Calculated properties

transition state of the gas-phase silylation Ni(dmap)2 + Si2H6 → Ni(SiH3)(dmap) + SiH3OCH(CH2N(CH3)2)(CH3), triplet path; dmap: 1-dimethylamino-2-propoxide by ωB97X-D3(BJ) => bond-breaking Ni···O distance 2.01 angstrom, Mayer bond order for the Ni-O bond being cleaved 0.66, interatomic distance of the Si–Si bond undergoing cleavage 2.60 angstrom, MBO of the breaking Si–Si bond 0.61, incipient Ni–Si bond distance 2.43 angstrom, Mayer bond index for the forming Ni-Si bond 0.52